Computed values

With LAK on r2SCAN geometries, we obtain for a Zn atom (neighbours O at 1.98, 1.99 and 2.00 Å; H at 1.60 Å; nearest metal Zn at 2.75 Å; 1.6 Å from the defect) at an O vacancy holding one H (charge -1; as H on metal; the missing O was bonded to 1 Ga and 3 Zn; nearest metals Zn at 1.8 Å, Zn at 1.9 Å, Zn at 2.0 Å, Ga at 3.0 Å and In at 3.3 Å) in am-InGaZnO4 (remark: such values missed their lab check; a learned potential made the glass; it may ionize in a larger cell; metals trap two of the electrons, and in HSE06 such forms are almost never as stable as charge +1) a quadrupole coupling C_Q of ⁶⁷Zn of -19.4 MHz and a field-gradient asymmetry η of 0.38.